Computed values

kotulskite (PdTe) (P6$_3$/mmc), (11$\bar{2}$0) surface, 10.5 Å film; WC (remark: doubtful: it includes the strain energy of another functional's geometry); surface energy per unit area: 0.65 J m⁻²
Sn2Pb3Si3 (Pm); SevenNet-l3i5 (machine-learned potential); formation energy per atom: 0.34 eV/atom
ordered Ga$_{0.25}$Sc$_{0.75}$N (Pmm2); PET-MAD-S 1.6 (machine-learned potential); mean atomic volume: 12.8 A^3/atom
CuCr2S4 (I41/amd), neutral O interstitial, 28-atom cell, from the pure elements; GGA-PBEsol; E$_f$: -0.10 eV
ordered In$_{0.5}$Al$_{0.5}$P$_{0.5}$Sb$_{0.5}$ (R3m), (11$\bar{2}$0) surface, 10.5 Å film; GGA-PBEsol; surface energy per unit area: 0.38 J m⁻²
MgZr$_2$TiBi$_2$ (Immm), (100) surface, 8.3 Å film; DFT-LDA; electronic DOS in a window of about ±0.2 eV centered on the Fermi energy: 0.954 states/eV per atom
LiAuAsCl (Pmmn), (010) surface, 9.5 Å film; r²SCAN+SOC; electronic DOS in a window of about ±0.2 eV centered on the Fermi energy: 0.123 states/eV per atom
ordered Mg$_{0.8}$Zn$_{0.2}$O (R$\bar{3}$m), Cl at the O position (site 3 of 3), 1 in 20; r²SCAN (remark: doubtful: it includes the strain energy of another functional's geometry); substitution energy: 6.16 eV
ferroelectric LiNbO$_3$, (11$\bar{2}$0) surface, 10.4 Å film; r²SCAN; surface energy per unit area: 1.20 J m⁻²
InGaAl4N6 (Cm); DFT-LDA; effective mass of electrons: 0.27 m_e
V$_2$ON (P4/mmm); DFT-LDA; density ρ: 6.504 g cm⁻³; average nearest-neighbor distance: 2.028 Å; average nearest-neighbor distance around O (CN = 6): 2.034 Å; average nearest-neighbor distance around N (CN = 6): 2.034 Å
Co, (111)-oriented slab, about 8 Å thick, with Rh for the outermost Co; DFT-LDA; work function Φ: 5.57 eV
La$_5$Pb$_3$ (P6$_3$/mcm), Al at the Pb position, 1 in 12; MACE-MPA-0 (machine-learned potential); substitution energy: 0.98 eV
PtCu4 (Immm), (001) surface, 6.6 Å film; MACE-MPA-0 (machine-learned potential); surface energy per unit area: 1.60 J m⁻²
ordered RuGe$_{0.5}$Si$_{0.5}$ (P2$_1$); rSCAN (remark: doubtful: the gap is so narrow that the bands may be inverted); reciprocal of the direction-averaged inverse hole effective mass: 1.339 m_e
FeSbS (P2$_1$/c); HSEsol; computed bandgap energy: 1.39 eV
Cr5P4I4 (P3m1); GGA-PBEsol; a: 7.282 Å; unit-cell edge length c: 5.870 Å
PtOSe (P3m1); r²SCAN+rVV10; bulk modulus: 91 GPa
HfTaB2 (P4/mmm), (110) surface, 4.7 Å film; r²SCAN; work function Φ: 4.89 eV
YFeCoB$_2$ (I$\bar{4}$m2); r²SCAN; electronic DOS in a window of about ±0.4 eV centered on the Fermi energy: 0.456 states/eV per atom
HfO$_2$ (P4$_2$/nmc), (100) surface, 5.4 Å film; rVV10 (remark: doubtful: it includes the strain energy of another functional's geometry); surface energy per unit area: 2.10 J m⁻²
ordered Na$_{0.75}$Li$_{0.25}$I (Pm$\bar{3}$m); GGA-PBE (remark: doubtful: it includes the strain energy of another functional's geometry); alloy formation enthalpy from the Fm$\bar{3}$m parent compounds NaI and LiI: 16.67 meV per atom
anosovite-type Ta$_3$N$_5$, (001) surface, 10.2 Å film; HSE06@PBE; computed bandgap energy: 2.39 eV
HgGa$_2$Te$_4$ (I$\bar{4}$2m); GGA-PBEsol; single-crystal elastic constant C44: 17.58 GPa; isotropic Poisson ratio (VRH): 0.288; speed of sound (longitudinal, polycrystalline): 2.906 km s⁻¹; polycrystalline shear wave velocity: 1.585 km s⁻¹; θ$_D$ from elastic constants: 167.5 K